rutile TiO2–SiO2 with (110) superlattice ordering (1 and 1 cation planes in turn, stress-free, space group Pmm2, the ideal rutile cell's axes a ≤ b) was studied in DFT (PBEsol) (remark: the same calculation in r2SCAN+rVV10 missed its lab check; the cell is polar, so this may be a frozen ferroelectric's response; undoped rutile TiO2 comes out much too soft), where its soft-mode frequency along a equals 212 cm-1, its soft-mode frequency along b equals 212 cm-1, its soft-mode frequency along c equals 136 cm-1, its soft-mode share of the ionic permittivity along a equals 0.48, its soft-mode share of the ionic permittivity along b equals 0.48 and its soft-mode share of the ionic permittivity along c equals 0.12. gaseous RuH(PF3) (name: hydrido(trifluorophosphine)ruthenium) was studied in ωB97M-V//ωB97X-D3(BJ) (remark: spin-contaminated), where its change in the anion's energy on relaxing from the neutral's geometry equals -0.53 eV. Within r²SCAN ΔSCF on r²SCAN+rVV10 geometries, an F atom (in HF, which has no bond to the surface; bonded to H; donating an H bond to F) of reacted XeF2 (split into Xe (with no bond to the surface), HF (with H from the slab, with no bond to the surface) and F (on Si)) on fully H-covered 4H-SiC(0001) (one adatom on each surface Si site) (coverage 1.02 per nm²) (remark: not checked against measurements; other products may be lower) is found to have a core-level F 1s binding-energy shift (relative to F bonded to Xe in gaseous XeF2) of 0.11 eV, an initial-state part of the F 1s shift (relative to F bonded to Xe in gaseous XeF2) of -0.76 eV and a final-state (screening) part of the F 1s shift (relative to F bonded to Xe in gaseous XeF2) of 0.87 eV. Within DFT (r2SCAN), N at a substitutional site in α-germanium (at the measured lattice, charge -1) (remark: such values missed their lab check; one k-point can split like atoms by about 0.3 eV) is found to have an initial-state Ge 2p binding-energy shift from the perfect crystal (mean over 3 atoms 1.9 Å from the defect's centre) of 0.29 eV, an initial-state Ge 2p binding-energy shift from the perfect crystal (one atom 3.1 Å from the defect's centre) of -0.98 eV, an initial-state Ge 2p binding-energy shift from the perfect crystal (mean over 2 atoms 3.3 Å from the defect's centre) of -0.28 eV, an initial-state Ge 2p binding-energy shift from the perfect crystal (one atom 3.4 Å from the defect's centre) of -0.28 eV, an initial-state Ge 2p binding-energy shift from the perfect crystal (mean over 6 atoms 3.9 Å from the defect's centre) of -0.05 eV and an initial-state Ge 2p binding-energy shift from the perfect crystal (mean over 2 atoms 4.0 Å from the defect's centre) of -0.21 eV. the aqueous conversion of [Zn(C2H4NO2)(H2O)4]⁺ (octahedral, singlet, ligand bound by 1 O on N and 1 carbonyl O, protonated at amide N) to [Zn(C2H4NO2)(H2O)3]⁺ (trigonal bipyramidal, singlet, ligand bound by 1 O on N and 1 carbonyl O, protonated at amide N) (balanced by liquid water; ligand, in any protonation state: acetohydroxamate) was studied in ωB97M-V/SMD//B3LYP-D4 with no outer waters (remark: not checked against measurements), where its standard Gibbs energy change at 25 °C equals 4.9 kJ/mol. Within RPBE, off-center Cl on Mo's site in pentamolybdenum trisilicide (Mo5Si3) (space group I4/mcm, No. 140) (the 16k Mo site) (remark: not checked against measurements) is found to have a formation energy relative to that of Cl's most stable site (extreme Mo-rich limit, where a native defect costs no energy) of 1.00 eV, a formation energy relative to that of Cl's most stable site (extreme Si-rich limit, where a native defect costs no energy) of 0.03 eV and a formation energy relative to that of Cl's most stable site (chemical potentials midway between their two extremes) of 0.03 eV. the reaction Ti(CH2)* → Ti* + CH2* on Si-terminated TiSi(210) (axes b < c < a) was studied in rev-vdW-DF2 (remark: this method puts whole depositions too far uphill), where its reaction energy (each species adsorbed separately) equals 0.35 eV. the dissociation of adsorbed MoO2F2 into adsorbed MoO2F and F on Mo(321) was studied in rev-vdW-DF2 (remark: it probably has a faster way to split), where its Mo-F distance in the transition state (breaking bond) equals 2.37 Å, its magnitude of the transition state's imaginary frequency (rigid slab) equals 106 cm-1, its net Bader charge on the adsorbate in the transition state equals -2.01 e and its zero-point correction to the forward barrier equals -0.01 eV.